formula & symmetry & functional & result \\
\hline
GaAlCu2Se4 & P-3m1, no. 164 & DFT (PBE) & density 4.837 g/cm³; mean distance to the nearest neighbour 2.355 Å; lattice constant a 3.830 Å; lattice constant c 14.58 Å; mean distance from the Se site to its 4 nearest neighbours 2.520 Å \\
NbTaK2O6 & P-31c, no. 163 & DFT (PBE) & density 4.699 g/cm³; mean distance to the nearest neighbour 2.138 Å; lattice constant a 5.480 Å; lattice constant c 12.18 Å; mean distance from the K site to its 4 nearest neighbours 2.736 Å \\
NbHfLaKO6 & F-43m, no. 216 & DFT (PBEsol) & density 6.816 g/cm³; mean distance to the nearest neighbour 2.172 Å; lattice constant a 8.100 Å; mean distance from the Nb site to its 6 nearest neighbours 1.990 Å \\
Pd5Pt3Si4 & P3m1, no. 156 & DFT (PBEsol) & density 11.43 g/cm³; mean distance to the nearest neighbour 2.426 Å; lattice constant a 3.953 Å; lattice constant c 13.20 Å; mean distance from the Pd site to its first shell of neighbours 2.796 Å \\